Calculated properties

amorphous HfO2 surface with an OH density of 6.7 nm⁻², reaction O-H* + GaCl3 → O-GaCl2* + HCl, 1.19 nm² cell, gas at 10 Pa by transition-state theory on ωB97M-V//r2SCAN+rVV10 (remark: r2SCAN+rVV10 missed its lab check on sticking probabilities; a by-product's leaving isn't counted; a lower path may exist; an upper limit; includes a surface proton's move; one patch of a glass that a learned potential made; the adsorbed product is no minimum; the products lie above the transition state; the saddle covers only an earlier part of the step; with estimated vibrations) -> log10 of the net rate per site in s⁻¹, ignoring competing reactions (150 °C) -1.8, log10 of the net rate per site in s⁻¹, ignoring competing reactions (250 °C) 0.9, log10 of the net rate per site in s⁻¹, ignoring competing reactions (350 °C) 2.7, log10 of the net rate per site in s⁻¹, ignoring competing reactions (450 °C) 3.8